Calculated properties

According to r²SCAN, Co_{Mn} in tetragonal CuMn₂S₄ (I4₁/amd) (1 out of 8) has a ΔE_sub of 1.05 eV.
According to MACE-MPA-0 (machine-learned potential), monoclinic PdNi₅Te₃Se₅ (Cm) has a Hill-averaged shear modulus GH of 24.26 GPa, a polycrystalline Young's modulus (Hill) of 66.52 GPa, a highest zone-center phonon frequency of the computed cell of 230.4 cm^-1, a mixing energy relative to PdNi₅Se₈ and PdNi₅Te₈ in the F4̄3m structure of 4.502 meV atom⁻¹, a ν_VRH of 0.371 and a vL (polycrystal) of 4.107 km s⁻¹.